r²SCAN run on Rh7Zn [Fm-3m, No. 225] finished: unscreened plasma energy of the conduction electrons = 7.65 eV, lowest plasmon energy = 21.40 eV, −ε_1/ε_2 at 633 nm = 1.5, opaque-surface solar absorptance α_sol = 18 %, T_lum (film thickness 10 nm) = 16 %, mean imaginary part of the interband dielectric function from 800 to 2500 nm = 70
r²SCAN run on Ag12Al3Sn [P4/mmm] finished: unscreened plasma energy of the conduction electrons = 7.48 eV, minimum Drude plasma frequency over polarization directions = 7.06 eV, −ε_1/ε_2 at 633 nm = 2.0, opaque-surface solar absorptance α_sol = 19 %, T_lum (film thickness 10 nm) = 38 %, hyperbolic bandwidth = 0.00 eV